Simulation summary

compound  symmetry  functional  density of states within about 0.4 eV of the Fermi level [states/eV per atom]
As3In7N3Sb  Imm2, no. 44  WC  0.158